DFT results

r2SCAN with HSE06 band edges gives a TiAl contact to ZnSe(001) (remark: this method failed a lab check: a barrier's change between two contacts on one III–V crystal; this method failed a lab check: a barrier's change between two nitrides or other such compounds on Si or Ge) an electron barrier of 1.09 eV and a hole barrier of 1.20 eV.
r2SCAN with HSE06 band edges predicts that Ru on InAlAs2(110) (remark: this method failed a lab check: a barrier's change between two contacts on one III–V crystal; this method failed a lab check: a barrier's change between two nitrides or other such compounds on Si or Ge) has an electron barrier of 0.202 eV and a hole barrier of 1.16 eV.
r2SCAN with HSE06 band edges gives ScSi on SiGe(110) an electron barrier of 0.758 eV and a hole barrier of 0.276 eV.
r2SCAN+rVV10 with HSE06 band edges gives the Ru(0001)/Li2O(111) (antifluorite structure) interface an electron barrier of 5.11 eV.
r2SCAN+rVV10 with HSE06 band edges gives the Cu(111)/CdF2(111) (fluorite structure) interface an electron barrier of 0.676 eV.
r2SCAN+rVV10 with HSE06 band edges gives Fm-3m Ag(100) on P63mc InN(10-10), fit 2 (remark: this method failed a lab check: a barrier's change between two metals on one substrate) an electron barrier of -0.445 eV and a hole barrier of 1.13 eV.
In the lab, Ni on ZrO2 shows a Schottky barrier for electrons of 3.2 eV (ALD film on (100) Si, internal photoemission). r2SCAN+rVV10 with HSE06 band edges predicts that Ni(111) on ZrO2(−111) (baddeleyite structure) has an electron barrier of 1.68 eV.
r2SCAN+rVV10 with HSE06 band edges predicts that the Fm-3m Ir(110)/I4/mmm Sr2TiO4(001) contact, fit 2 (remark: this method failed a lab check: a barrier's change between two metals on one substrate) has an electron barrier of 0.425 eV and a hole barrier of 3.11 eV.
r2SCAN+rVV10 with HSE06 band edges predicts that the I4/mmm VNi3(001)/R-3m CdCN2(01-12) contact (remark: this method failed a lab check: a barrier's change between two metals on one substrate) has an electron barrier of 1.24 eV and a hole barrier of 2.36 eV.
r2SCAN+rVV10 with HSE06 band edges gives P-3m1 TiSe2(0001) on I-42d AgGaSe2(101) (remark: this method failed a lab check: a barrier's change between two metals on one substrate) an electron barrier of 0.997 eV and a hole barrier of 0.392 eV.
r2SCAN+rVV10 with HSE06 band edges predicts that the Fm-3m Au(111)/P-3m1 Ba3MgNb2O9(0001) contact (remark: this method failed a lab check: a barrier's change between two metals on one substrate) has an electron barrier of 2.61 eV and a hole barrier of 1.64 eV.
r2SCAN+rVV10 with HSE06 band edges gives monolayer MoSSe (Se side down) in contact with Sb(01-12) (remark: this method failed a lab check: a barrier's change between two contacts, against spectra) an electron barrier of 0.708 eV and a hole barrier of 1.24 eV.
r2SCAN+rVV10 with HSE06 band edges predicts that the Fm-3m YH2(111)/P42/nmc HfO2(101) contact (remark: this method failed a lab check: a barrier's change between two metals on one substrate) has an electron barrier of 1.51 eV and a hole barrier of 4.80 eV.
r2SCAN+rVV10 with HSE06 band edges predicts that the C2/m CoGe(100)/P63/mmc GaSe(0001) contact (remark: this method failed a lab check: a barrier's change between two metals on one substrate) has an electron barrier of 0.661 eV and a hole barrier of 1.13 eV.
r2SCAN+rVV10 with HSE06 band edges gives the P6/mmm NdGa2(10-11)/P42/mnm TiO2(110) contact (remark: this method failed a lab check: a barrier's change between two metals on one substrate; 4f levels left out) an electron barrier of 0.410 eV and a hole barrier of 2.96 eV.
r2SCAN+rVV10 with HSE06 band edges predicts that the Pnma TiSi(210)/P-3m1 BaMg2Bi2(10-11) contact (remark: this method failed a lab check: a barrier's change between two metals on one substrate) has an electron barrier of 0.719 eV.